First-principles data

We ran r²SCAN on a Ge dopant on a N site (next to 6 In) in YIn₃N₄ [Pm3̄m] (1 of 16 replaced) and found that its lattice parameter along the a axis is 4.808 Å, its avg. dopant–NN distance (6 neighbors) is 2.584 Å and its change in cell volume per atom is 4.852 %.

When Sc3AlN4 [C2/m] is calculated with GGA-PBEsol, the lattice parameter along the a axis is 10.25 Å, the length of lattice vector b is 3.096 Å, the cell parameter along the c axis is 5.381 Å, the ρ is 4.297 g/cm^3, the mean nearest-neighbour distance is 2.158 Å and the interaxial angle β in the conventional cell is 99.55 deg.

When an In dopant on a Si site (site 2 of 2) in NiSi₃P₄ [I4̄2m] (1 of 12 replaced) is calculated with r²SCAN, the lattice parameter along the a axis is 5.176 Å, the cell parameter along the c axis is 10.56 Å, the avg. dopant–NN distance (4 neighbors) is 2.472 Å and the change in cell volume per atom is 2.409 %.

When Fe2SeTe [P-6m2] is calculated with GGA-PBE, the lattice parameter along the a axis is 4.000 Å and the cell parameter along the c axis is 5.053 Å.